Computed values

H interstitial near the interfaces of HfO2 on SiO2 on Si(110), 2.7 Å into the amorphous SiO2 from interface 3, the second interface of SiO2 with HfO2, bonded to 1 O at charge +1, bonded to 2 Hf at charge -1; TASK (remark: one site in one model; one charge is only metastable; its depth differs with its charge; the same calculation in HSE06 missed its lab check); energy of the +1/0 charge transition level above the valence-band maximum of silicon: 2.83 eV; energy of the 0/-1 charge transition level above the valence-band maximum of silicon: -1.59 eV
silicon vacancy (V_Si) in the vicinity of the Si(001)-Si3N4 interface, 1.1 Å into the Si from interface 2, at a site bonded to 2 N + 2 Si; HSE06 (remark: one site in one model; includes a wider rearrangement of the stack; this method missed its lab check); energy of the +2/-1 charge transition level above the valence-band maximum of silicon: 0.65 eV; distance of the (+2/-1) trap level below EC of Si: 0.47 eV; +2/-1 CTL referenced to the VBM of amorphous Si3N4: 2.08 eV; CTL (+2/-1) depth below the a-Si3N4 CBM: 2.37 eV; energy of the -1/-2 charge transition level above the valence-band maximum of silicon: 0.87 eV; distance of the (-1/-2) trap level below EC of Si: 0.26 eV
near-interface Si vacancy at SiO2 on Si(001) (model 3), 4.8 Å into the Si from interface 2, at a site bonded to 4 Si; HSE06 (remark: one site in one model; one charge is only metastable; a nearby site is lower; a lower state of another sort isn't counted; the defect moves or rebonds away from this site; the carrier is trapped on other atoms nearby; not converged with the cell's size; this method missed its lab check); energy of the -1/-2 charge transition level above the valence-band maximum of silicon: 1.28 eV; distance of the (-1/-2) trap level below EC of Si: -0.15 eV; -1/-2 CTL referenced to the VBM of amorphous SiO2: 5.43 eV; CTL (-1/-2) depth below the a-SiO2 CBM: 2.04 eV
H interstitial close to the Si(001)/HfO2 interface, 0.6 Å into the Si from interface 1, the upper (001) face of Si against HfO2, bonded to 1 O at charge +1, bonded to 1 Hf + 1 Si at charge -1; r2SCAN (remark: one site in one model; one charge is only metastable; its depth differs with its charge; the same calculation in HSE06 missed its lab check); energy of the +1/0 charge transition level above the valence-band maximum of silicon: 1.83 eV; energy of the +1/-1 charge transition level above the valence-band maximum of silicon: 1.04 eV